DFT results

Formula  Space group  Case  Functional  Remark  Zero-phonon line for hole capture in charge state +2 [eV]  dFC (hole capture, initial charge state +2) [eV]  Average phonon energy for hole capture in charge state +2 [meV]  Lower limit of the Huang-Rhys parameter for hole capture at q = +2  Classical hole capture barrier from the configuration coordinate diagram (initial charge +2) [eV]  Emission peak energy for radiative hole capture in charge state +2 [eV]
ScWN3  P21/m  interstitial Sc  r2SCAN with HSE06 band edges  further charges may be stable  1.67  0.26  72  3.5  1.95  1.41